Calculated properties

At the r²SCAN+rVV10 level, barium oxide in P63/mmc shows a mean Bader basin volume (Ba) of 28.6 Å³ and a mean Bader basin volume (O) of 20.4 Å³.
According to r²SCAN+rVV10, Sb2AsS4Cl in C2/m has a mean Bader basin volume (Sb) of 22.2 Å³, a mean Bader basin volume (As) of 15.8 Å³, a mean Bader basin volume (S) of 24.9 Å³ and a mean Bader basin volume (Cl) of 30.5 Å³.
According to r²SCAN+U, Ti6LaO12 in Cm has a mean Bader basin volume (La) of 22.0 Å³, a mean Bader basin volume (Ti) of 7.3 Å³ and a mean Bader basin volume (O) of 12.9 Å³.
According to DFT (r2SCAN), Fr2AmF7 in C2/c has a mean Bader basin volume (Fr) of 37.5 Å³, a mean Bader basin volume (Am) of 13.1 Å³ and a mean Bader basin volume (F) of 14.3 Å³.
According to DFT (r2SCAN), Cu3Sr6N5 in P42mc has a mean Bader basin volume (Sr) of 19.6 Å³, a mean Bader basin volume (Cu) of 19.4 Å³ and a mean Bader basin volume (N) of 19.4 Å³.
At the r²SCAN+rVV10 level, TaP2Se6 in R3 shows a mean Bader basin volume (Ta) of 14.2 Å³, a mean Bader basin volume (P) of 15.3 Å³ and a mean Bader basin volume (Se) of 29.8 Å³.
At the DFT (r2SCAN) level, CrZn3N4 in Pmn21 shows a mean Bader basin volume (Zn) of 10.4 Å³, a mean Bader basin volume (Cr) of 7.5 Å³ and a mean Bader basin volume (N) of 12.9 Å³.
At the DFT (r2SCAN) level, RhFe2Si in F-43m shows a mean Bader basin volume (Fe) of 10.3 Å³, a mean Bader basin volume (Rh) of 15.8 Å³ and a mean Bader basin volume (Si) of 11.5 Å³.
According to DFT (r2SCAN), ZnNi3La2Si4 in P-4m2 has a mean Bader basin volume (La) of 19.9 Å³, a mean Bader basin volume (Ni) of 14.9 Å³, a mean Bader basin volume (Zn) of 14.2 Å³ and a mean Bader basin volume (Si) of 16.7 Å³.
According to DFT (r2SCAN), Al6CuPdBa2 in R-3m has a mean Bader basin volume (Ba) of 28.4 Å³, a mean Bader basin volume (Pd) of 37.4 Å³, a mean Bader basin volume (Cu) of 25.1 Å³ and a mean Bader basin volume (Al) of 18.1 Å³.
According to DFT (r2SCAN), gadolinium monosilicide in Pnma has a mean Bader basin volume (Gd) of 19.6 Å³ and a mean Bader basin volume (Si) of 25.1 Å³.
According to DFT (r2SCAN), Al12GaMg16 in I-43m has a mean Bader basin volume (Mg) of 8.4 Å³, a mean Bader basin volume (Ga) of 22.4 Å³ and a mean Bader basin volume (Al) of 34.6 Å³.
At the DFT (r2SCAN) level, Sr2Ir4Sn3Bi in P-4m2 shows a mean Bader basin volume (Sr) of 18.7 Å³, a mean Bader basin volume (Ir) of 26.5 Å³, a mean Bader basin volume (Sn) of 20.3 Å³ and a mean Bader basin volume (Bi) of 23.2 Å³.
At the r²SCAN+rVV10 level, SnAtCl in Pnma shows a mean Bader basin volume (Sn) of 25.1 Å³, a mean Bader basin volume (At) of 45.9 Å³ and a mean Bader basin volume (Cl) of 27.8 Å³.
At the DFT (r2SCAN) level, CuPd3La2Ge4 in P-4m2 shows a mean Bader basin volume (La) of 21.6 Å³, a mean Bader basin volume (Pd) of 20.2 Å³, a mean Bader basin volume (Cu) of 15.2 Å³ and a mean Bader basin volume (Ge) of 18.3 Å³.
At the DFT (r2SCAN) level, Os3Ca2B5 in C2 shows a mean Bader basin volume (Ca) of 13.7 Å³, a mean Bader basin volume (Os) of 20.9 Å³ and a mean Bader basin volume (B) of 10.0 Å³.